Computed values

* ordered Cd₀.₅Zn₀.₅Te (P4̄m2): PBE+D3(BJ) harmonic average of the effective mass of holes over crystal directions 0.167 m_e